First-principles data

r2SCAN meta-GGA run on 3C-SiC in F-43m, B on C's site finished: nearest-neighbour B–Si distance, charge state 0 = 1.92 Å, B displacement from the ideal lattice site, charge state 0 = 0.05 Å